Calculated properties

CaIn$_{2}$PbI$_{5}$Br (#1)
functional: DFT-HSE06
formation energy: -1.06 eV per atom